{"formula": "Cu4 H1 N1", "sg": "P-43m", "case": "+2.4% biaxial strain in the (001) plane, other dimensions held", "xc": "PET-OMat-S (machine-learned potential)", "energy relative to the unstrained structure [meV/atom]": 8.773, "average in-plane normal stress (+ tensile, − compressive) [GPa]": 5.066}
{"formula": "ordered CdSe0.5Te0.5", "sg": "R3m", "case": "+2% biaxial strain in the (0001) plane, other dimensions held", "xc": "PET-MAD-S 1.6+D3(BJ) (machine-learned potential)", "energy relative to the unstrained structure [meV/atom]": 7.362, "average in-plane normal stress (+ tensile, − compressive) [GPa]": 1.791}
{"formula": "SnSi3O8", "sg": "C2", "case": "+3% uniaxial strain along [010]", "xc": "rigid-ion Morse (force field)", "energy relative to the unstrained structure [meV/atom]": 0.988, "tension-positive uniaxial stress [GPa]": 0.715}
{"formula": "Sb8 Te9", "sg": "R-3m", "case": "+2% uniaxial strain along [11-20]", "xc": "revPBE+D3(BJ)", "energy relative to the unstrained structure [meV/atom]": 1.859, "tension-positive uniaxial stress [GPa]": 0.965}
{"formula": "NiAs-type SnCu", "case": "-4.5% uniaxial strain along [0001], other dimensions held", "xc": "r2SCAN+SOC", "remark": "doubtful", "energy relative to the unstrained structure [meV/atom]": 22.29}
{"formula": "As1 Cl1 Ti1", "sg": "P3m1", "case": "+1% biaxial strain in the (0001) plane", "xc": "r2SCAN+rVV10", "energy relative to the unstrained structure [meV/atom]": 1.470, "average in-plane normal stress (+ tensile, − compressive) [GPa]": 1.203}
{"formula": "Al1 In1 O6 Zn3", "sg": "R3m", "case": "-1.2% uniaxial strain along [1-100]", "xc": "DFT-r2SCAN", "energy relative to the unstrained structure [meV/atom]": 0.854, "tension-positive uniaxial stress [GPa]": -1.832}
{"formula": "Al1 N1", "case": "-0.75% biaxial strain in the (0001) plane", "xc": "PBE+D3(BJ)", "energy relative to the unstrained structure [meV/atom]": 1.698, "average in-plane normal stress (+ tensile, − compressive) [GPa]": -3.542}
{"formula": "Zr4Mo5Fe3", "sg": "C2/m", "case": "+2% uniaxial strain along [010], other dimensions held", "xc": "EAM (force field)", "energy relative to the unstrained structure [meV/atom]": 6.608, "tension-positive uniaxial stress [GPa]": 6.278}
{"formula": "Mo1 Se1 Te1", "case": "nanosheet, +4.8% biaxial strain in its plane", "xc": "MACE-MPA-0 (machine-learned potential)", "energy relative to the unstrained structure [meV/atom]": 50.70, "average in-plane stress (tensile positive) [N/m]": 4.619}
{"formula": "A-type Y2O3", "sg": "P-3m1", "case": "+2% biaxial strain in the (11-20) plane", "xc": "DFT-PBE", "energy relative to the unstrained structure [meV/atom]": 6.226, "average in-plane normal stress (+ tensile, − compressive) [GPa]": 3.747}
{"formula": "C1 Si11", "sg": "Pm", "case": "+1% biaxial strain in the (001) plane", "xc": "MACE-MPA-0 (machine-learned potential)", "energy relative to the unstrained structure [meV/atom]": 2.073, "average in-plane normal stress (+ tensile, − compressive) [GPa]": 1.748}
{"formula": "3C-SiC", "sg": "F-43m", "case": "-3% biaxial strain in the (110) plane", "xc": "Vashishta (force field)", "energy relative to the unstrained structure [meV/atom]": 26.83, "average in-plane normal stress (+ tensile, − compressive) [GPa]": -14.24}
{"formula": "S1 Te1 Ti1", "case": "nanosheet, -1% biaxial strain in its plane", "xc": "RPBE", "energy relative to the unstrained structure [meV/atom]": 2.689, "average in-plane stress (tensile positive) [N/m]": -0.697}
{"formula": "vacancy-ordered double perovskite Cs2SnCl6", "case": "+2.4% biaxial strain in the (001) plane, other dimensions held", "xc": "DFT-PBEsol", "energy relative to the unstrained structure [meV/atom]": 2.496, "average in-plane normal stress (+ tensile, − compressive) [GPa]": 0.508}
{"formula": "Fe3Co", "sg": "Cmmm", "case": "+0.75% uniaxial strain along [001]", "xc": "MEAM (force field)", "energy relative to the unstrained structure [meV/atom]": 0.453, "tension-positive uniaxial stress [GPa]": 1.658}